vdW-DF-cx gives rhombohedral AgCo₃Ir (space group R3m) a DOS within ~0.2 eV of E_F of 1.267 states/eV per atom, an electron spin polarization in an energy window around E_F of -34.71 % and a largest atomic spin magnetic moment of 1.677 μ_B.

DFT-PBEsol predicts that hexagonal PbGeTeO₆ (space group P6̄c2) has a volume of 14 Å³ per atom.